r2SCAN meta-GGA predicts that Ge1 Rh1 Zr1 (Pnma) has a distance between the nearest rhodium and germanium atoms of 2.49 Å and a distance between the nearest zirconium and germanium atoms of 2.82 Å. r²SCAN+rVV10 predicts that Rb1 S3 V1 (Cmc2_1) has a distance between the nearest vanadium and sulfur atoms of 2.09 Å and a distance between the nearest rubidium and sulfur atoms of 3.29 Å.